DFT results

Compound & Case & Theory & Remark & Result \\
\hline
TiO$_{2}$(001) (anatase, hydroxylated, terminal OH at 4.7 nm⁻²) & surface Ti atom (bonded to 5 O, and to N of the adsorbate; 1.5 Å below the adsorbate-free surface's top heavy atom) beside intact adsorbed trimethyl(pyrrolidino)silane, at a coverage of 0.78/nm² & HSE06 ΔSCF on r2SCAN+rVV10 geometries & its lab check passed, but had no case like this; the real surface's full reconstruction is left out; at best metastable, as a reacted form is lower; less sure for a transition metal in a compound & Ti 2p3/2 core-level shift with respect to the substrate line -0.25 eV \\
clean TiN(100) & Ti atom (bonded to 4 Br, and to N of the surface) of intact adsorbed TiBr4, at a coverage of 0.86/nm² & PBEsol ΔSCF on r2SCAN+rVV10 geometries & not checked against measurements; less sure for a transition metal in a compound & shift in Ti 2p3/2 core ionisation energy (binding energy plus adsorbate-free surface work function) relative to titanium attached to 4 Br in TiBr$_{4}$ gas -6.13 eV \\
bare TiSi$_{2}$ (001) substrate (C54 phase) & surface Ti atom (bonded to 8 Si, and to S of the adsorbate; 0.1 Å below the adsorbate-free surface's top heavy atom) beside adsorbed atomic S, at a coverage of 0.64/nm² & PBEsol ΔSCF on r2SCAN+rVV10 geometries & its lab check passed, but had no case like this; the thin slab distorts; the surface is metastable, as it has a lower form & Ti 2p3/2 core-level shift with respect to the substrate line 0.40 eV \\